DFT results

compound; theory; remark; result
IrO2(101)/CaAgAs(10-10); r²SCAN+rVV10 with HSE06 band edges; this method failed a lab check: a barrier's change between two metals on one substrate; "electron injection barrier 0.16 eV; hole injection barrier -0.10 eV"
TaS2(0001)/ZnSb(001); r²SCAN+rVV10 with HSE06 band edges; this method failed a lab check: a barrier's change between two metals on one substrate; "electron injection barrier 0.47 eV; hole injection barrier 0.11 eV"
Nb2CS2/BiOI monolayer junction; r²SCAN+rVV10 with HSE06 band edges; this method failed a lab check: a barrier's change between two contacts, against spectra; electron injection barrier 0.788 eV
ZrSiTe/BiOBr monolayer junction; r²SCAN+rVV10 with HSE06 band edges; this method failed a lab check: a barrier's change between two contacts, against spectra; electron injection barrier -0.052 eV